## a-In–Ga–Zn–O with cation ratio In:Ga:Zn = 2:3:1, O atom (bonded to 1 In and 2 Ga at 1.81 to 2.11 Å), pristine structure from quench run 6
r2SCAN with semicore states results
remark: such values missed their lab check; a learned potential made the glass
¹⁷O NMR quadrupolar coupling parameter C_Q: 4.30 MHz

## amorphous In-Ga-Zn oxide (In:Ga:Zn = 1:1:4), O atom (bonded to 1 Ga and 2 Zn; 2.55 Å from the defect) at interstitial H (charge -1; as H on metal; nearest metals Zn at 1.8 Å, Ga at 1.8 Å, Zn at 2.2 Å, Zn at 2.5 Å and Zn at 2.7 Å)
DFT-r2SCAN results
remark: such values missed their lab check; a learned potential made the glass; usually not the lowest form at this charge
¹⁷O NMR quadrupolar coupling parameter C_Q: -3.46 MHz
asymmetry η$_Q$ of the quadrupole coupling tensor: 0.71

## amorphous-phase In$_2$O$_3$, O atom (bonded to 4 In; 2.99 Å from the defect) at an O vacancy (charge 0; the missing O was bonded to 4 In; nearest metals In at 2.0 Å, In at 2.1 Å, In at 2.3 Å, In at 2.8 Å and In at 3.4 Å)
LAK on r2SCAN geometries results
remark: such values missed their lab check; a learned potential made the glass; the structure isn't a minimum in HSE06; it may ionize in a larger cell
¹⁷O NMR quadrupolar coupling parameter C_Q: -2.23 MHz

## a-In–Ga–Zn–O with cation ratio In:Ga:Zn = 1:3:6, O atom (bonded to 1 Ga and 3 Zn; to 1 In, 1 Ga and 2 Zn without the defect; 3.44 Å from the defect) at interstitial H (charge -1; as a hydroxyl; nearest metals Zn at 2.6 Å, Zn at 2.6 Å, Zn at 2.6 Å, Ga at 2.7 Å and Zn at 2.7 Å)
LAK on r2SCAN geometries results
remark: such values missed their lab check; a learned potential made the glass; metals trap two of the electrons, and in HSE06 such forms are almost never as stable as charge +1; includes a lasting rearrangement of the glass
¹⁷O NMR quadrupolar coupling parameter C_Q: -1.94 MHz

## In-Ga-O in the amorphous phase (In:Ga at. ratio 1:5), O atom (bonded to 2 Ga; 2.85 Å from the defect) at an O vacancy holding one H (charge +1; as H on metal; the missing O was bonded to 1 In and 2 Ga; nearest metals Ga at 1.7 Å, Ga at 1.8 Å, In at 2.6 Å, Ga at 3.3 Å and In at 3.7 Å)
DFT-r2SCAN results
remark: such values missed their lab check; a learned potential made the glass
¹⁷O NMR quadrupolar coupling parameter C_Q: -6.52 MHz
asymmetry η$_Q$ of the quadrupole coupling tensor: 0.28

## amorphous Ga-Zn oxide (Ga:Zn = 1:2), O atom (bonded to 2 Ga and 1 Zn at 1.83 to 2.05 Å), defect-free, quenched sample 5
LAK on r2SCAN geometries results
remark: such values missed their lab check; a learned potential made the glass
¹⁷O NMR quadrupolar coupling parameter C_Q: 4.30 MHz

## a-In–Ga–Zn–O with cation ratio In:Ga:Zn = 2:1:2, O atom (bonded to 2 In and 1 Ga; 2.77 Å from the defect) at interstitial H (charge +1; as a hydroxyl; nearest metals In at 2.6 Å, Zn at 2.7 Å, In at 2.7 Å, Ga at 2.7 Å and In at 3.0 Å)
HSE06 on r2SCAN geometries results
remark: such values missed their lab check; a learned potential made the glass
¹⁷O NMR quadrupolar coupling parameter C_Q: 5.18 MHz

## a-In–Ga–Zn–O with cation ratio In:Ga:Zn = 2:1:3, O atom (bonded to 2 In and 1 Ga; 3.76 Å from the defect) at interstitial H (charge +1; as a hydroxyl; nearest metals Ga at 2.4 Å, Zn at 2.6 Å, Zn at 2.7 Å, In at 2.7 Å and Ga at 3.0 Å)
DFT-r2SCAN results
remark: such values missed their lab check; a learned potential made the glass; the sign means little, as η is near 1
¹⁷O NMR quadrupolar coupling parameter C_Q: 3.47 MHz
asymmetry η$_Q$ of the quadrupole coupling tensor: 0.98